We ran r2SCAN+rVV10//rev-vdW-DF2 on the reaction Zr(CH3)2Cp2* → Zr(CH3)Cp2* + CH3* on Si-terminated ZrSi2(021) (axes c < a < b) (remark: the same calculation in rev-vdW-DF2 missed its lab check; the saddle is mainly another motion than the bond's breaking) and found that its forward barrier E_a,fwd, referenced to the adsorbed reactant is 0.54 eV and its transition-state energy relative to the gas-phase reactant is -0.87 eV.
When the reaction CH3CH2OH* → CH2CH2OH* + H* on Rh(111) precovered with 1.9 acac per nm² (1.57 nm² cell, acac: acetylacetonate) is calculated with r2SCAN+rVV10//rev-vdW-DF2 (remark: the same calculation in rev-vdW-DF2 missed its lab check on clean surfaces' barriers; the slab's lower magnetic state isn't used), the forward barrier E_a,fwd, referenced to the adsorbed reactant is 0.68 eV and the reverse activation barrier from the separately adsorbed products is 0.75 eV.
When HCOOH* → COOH* + H* on Ru(0001) with 1.3 hfac ligands per nm² preadsorbed (1.59 nm² cell, hfac: hexafluoroacetylacetonate) is calculated with RPBE//rev-vdW-DF2 (remark: an adsorbed state may be short-lived), the forward barrier E_a,fwd, referenced to the adsorbed reactant is 0.65 eV.
We ran r2SCAN+rVV10//rev-vdW-DF2 on the reaction Si3H8* → SiH3SiH2SiH2* + H* on Co/Si-terminated CoSi(100) precovered with 4.3 PF3 per nm² (1.17 nm² cell) (remark: the same calculation in rev-vdW-DF2 missed its lab check on clean surfaces' barriers; the slab's lower magnetic state isn't used) and found that its forward barrier E_a,fwd, referenced to the adsorbed reactant is 0.11 eV and its transition-state energy relative to the gas-phase reactant is -1.27 eV.
When SiH2Cl2* → SiHCl2* + H* over Ni-terminated δ-Ni2Si(100) (axes b < a < c) in the presence of 5.7 Cl per nm² (1.05 nm² cell) is calculated with rev-vdW-DF2 (remark: this method missed its lab check on clean surfaces' barriers; the layer rearranges into a higher form than its reference, and a lower one may exist), the forward barrier E_a,fwd, referenced to the adsorbed reactant is 0.34 eV and the reverse activation barrier from the separately adsorbed products is 0.53 eV.
When SiHN(CH3)2* dissociation into N(CH3)2* and SiH* on the Co/Si-terminated CoSi2(110) surface is calculated with RPBE//rev-vdW-DF2, the forward barrier E_a,fwd, referenced to the adsorbed reactant is 0.73 eV.
When the reaction cyclo[C(CH3)(SiH3)CHCHCHCH]* → cyclo[C(CH3)(SiH2)CHCHCHCH]* + H* on Si-terminated HfSi(210) (axes b < c < a) is calculated with r2SCAN+rVV10//rev-vdW-DF2 (remark: the same calculation in rev-vdW-DF2 missed its lab check), the forward barrier E_a,fwd, referenced to the adsorbed reactant is 0.20 eV and the transition-state energy relative to the gas-phase reactant is -1.92 eV.
When the H-loss step CH2NH* → CH2N* + H* on the ScSi(010) slab (Sc/Si-terminated, bulk cell edges c < a < b) is calculated with r2SCAN+rVV10//rev-vdW-DF2 (remark: the same calculation in rev-vdW-DF2 missed its lab check), the forward barrier E_a,fwd, referenced to the adsorbed reactant is 1.18 eV and the transition-state energy relative to the gas-phase reactant is -0.70 eV.
When decomposition of adsorbed NH2NH to adsorbed NH2 and adsorbed NH on the Ir(100) surface is calculated with rev-vdW-DF2 (remark: this method missed its lab check), the forward barrier E_a,fwd, referenced to the adsorbed reactant is 0.36 eV.
When CH3C(CH2)OH* → CH3C(CH)OH* + H* on Pt(111) is calculated with r2SCAN+rVV10//rev-vdW-DF2 (remark: the same calculation in rev-vdW-DF2 missed its lab check), the forward barrier E_a,fwd, referenced to the adsorbed reactant is 0.60 eV and the transition-state energy relative to the gas-phase reactant is -1.22 eV.
When IrCl(CO)3* → IrCl(CO)2* + CO* on the (110) face of IrAl, Al/Ir-terminated, with 2.0 CH3CH(CH2)CH3 nm⁻² preadsorbed (1.02 nm² cell) is calculated with RPBE//rev-vdW-DF2 (remark: a bond is so stretched that an adsorbate may be little more than its pieces; an adsorbed state may be short-lived; it may split as it lands; further bonds break past the saddle), the forward barrier E_a,fwd, referenced to the adsorbed reactant is 0.43 eV.
When the reaction Pt(CH3)3(Cp)* → Pt(cyclo[CCHCHCHCH])(CH3)3* + H* on Si-terminated PtSi(011) (axes b < a < c) precovered with 3.8 N(CH3)2 per nm² (1.58 nm² cell) is calculated with optB88-vdW//rev-vdW-DF2 (remark: the same calculation in rev-vdW-DF2 missed its lab check on clean surfaces' barriers), the forward barrier E_a,fwd, referenced to the adsorbed reactant is 1.04 eV and the transition-state energy relative to the gas-phase reactant is 0.33 eV.
When the reaction Hf(NH2)CpCl2* → Hf(NH2)CpCl* + Cl* on Hf/N-terminated HfN(100) is calculated with RPBE//rev-vdW-DF2, the forward barrier E_a,fwd, referenced to the adsorbed reactant is 0.29 eV.
We ran r2SCAN+rVV10//rev-vdW-DF2 on the reaction Cu(hfac)(cod)* → Cu(cyclo[CCH2CH2CHCHCH2CH2CH])(hfac)* + H* on Al-terminated θ-CuAl2(001) precovered with 1.6 CH3CH(CH2)CH3 per nm² (1.83 nm² cell, cod: 1,5-cyclooctadiene, hfac: hexafluoroacetylacetonate) (remark: the same calculation in rev-vdW-DF2 missed its lab check on clean surfaces' barriers; the surface itself rearranges; an adsorbed state may be short-lived; it may split as it lands; the layer has a lower arrangement that the search missed; the barrier may be too high, as the path starts above the reactants' lowest state; the barrier may be too low, as DFT didn't follow the whole path) and found that its forward barrier E_a,fwd, referenced to the adsorbed reactant is 1.20 eV.
When the surface reaction HCHO* → CH2* + O* on aluminum-terminated D023-ZrAl3(110) is calculated with r2SCAN+rVV10//rev-vdW-DF2 (remark: the same calculation in rev-vdW-DF2 missed its lab check), the forward barrier E_a,fwd, referenced to the adsorbed reactant is 0.61 eV and the transition-state energy relative to the gas-phase reactant is -1.34 eV.
We ran rev-vdW-DF2 on the reaction CH3CH2I* → C2H5* + I* on Mo(110) precovered with 3.6 PF3 per nm² (1.12 nm² cell) (remark: this method missed its lab check on clean surfaces' barriers; further bonds break past the saddle) and found that its forward barrier E_a,fwd, referenced to the adsorbed reactant is 0.14 eV, its reverse activation barrier from the separately adsorbed products is 2.17 eV and its transition-state destabilization relative to the clean surface, both energies referenced to the gas (positive = less stable) is -0.44 eV.
When the reaction SiCl4* → SiCl3* + Cl* on Si-terminated NbSi2(10-12) precovered with 16.3 F per nm² (1.53 nm² cell) is calculated with optB88-vdW//rev-vdW-DF2 (remark: the same calculation in rev-vdW-DF2 missed its lab check on clean surfaces' barriers; the surface itself rearranges; the layer rearranges into a lower form than its reference; the layer has a lower arrangement that the search missed; the barrier may be too high, as the path starts above the reactants' lowest state; counts from the reactant's rearranged layer; the top may be too high, as its layer is in a higher form than the reactant's; may include a further rebuilding of the surface), the forward barrier E_a,fwd, referenced to the adsorbed reactant is 3.26 eV.
We ran optB88-vdW//rev-vdW-DF2 on the reaction TiCpCl2* → TiCpCl* + Cl* on Si/Ti-terminated Ti5Si3(0001) (remark: the same calculation in rev-vdW-DF2 missed its lab check; the program warned about an electronic state; an adsorbate's ring lies on the surface, and has nearly left its metal) and found that its forward barrier E_a,fwd, referenced to the adsorbed reactant is 0.37 eV.
We ran optB88-vdW//rev-vdW-DF2 on splitting of chemisorbed Al(CH2CHCH2)I into adsorbed Al(CH2CHCH2) and an iodine adatom on Al-terminated Ni2Al3(10-11) (remark: the same calculation in rev-vdW-DF2 missed its lab check) and found that its forward barrier E_a,fwd, referenced to the adsorbed reactant is 0.15 eV.
We ran rev-vdW-DF2 on the reaction Ni(CH2CHCH2)(Cp)* → Ni(CH2CCH2)(Cp)* + H* on Si-terminated NiSi2(111) precovered with 5.2 CH2CHCH2 per nm² (1.15 nm² cell) (remark: this method missed its lab check on clean surfaces' barriers; the surface itself rearranges; the layer rearranges into a lower form than its reference; the layer has a lower arrangement that the search missed; counts from the reactant's rearranged layer; the top may be too high, as its layer is in a higher form than the reactant's; the search may have missed a lower arrangement of the layer) and found that its forward barrier E_a,fwd, referenced to the adsorbed reactant is 2.47 eV.
We ran rev-vdW-DF2 on O loss from MoOCl4* to give MoCl4* and O* on the Si-terminated (110) facet of Mo3Si already carrying 14.8 H adatoms per nm² (1.35 nm² cell) (remark: this method missed its lab check on clean surfaces' barriers; the layer rearranges into a higher form than its reference, and a lower one may exist; it may split as it lands; the saddle has no imaginary mode on a rigid slab; the saddle is mainly another motion than the bond's breaking) and found that its forward barrier E_a,fwd, referenced to the adsorbed reactant is 0.70 eV.
We ran optB88-vdW//rev-vdW-DF2 on detachment of the dmap ligand from AlH(dmap)* on NiAl(100) (Al-terminated) (dmap: 1-dimethylamino-2-propoxide) (remark: the same calculation in rev-vdW-DF2 missed its lab check) and found that its forward barrier E_a,fwd, referenced to the adsorbed reactant is 1.18 eV.
We ran RPBE//rev-vdW-DF2 on the bond scission step NiCl2* → NiCl* + Cl* on the Ni/Si-terminated (111) facet of NiSi decorated with Ni adatoms at 7.8 nm⁻² (1.16 nm² cell) (remark: it may split as it lands; the barrier may be too high, as the path starts above the reactants' lowest state; the saddle has no imaginary mode on a rigid slab) and found that its forward barrier E_a,fwd, referenced to the adsorbed reactant is 0.25 eV.
When Mo(NH3)P(PF3)3* dissociation to Mo(NH3)(PF3)3* and P* on the Mo/N termination of β-Mo2N(001) is calculated with rev-vdW-DF2 (remark: this method missed its lab check; the barrier may be too low, as DFT didn't follow the whole path), the forward barrier E_a,fwd, referenced to the adsorbed reactant is 0.26 eV.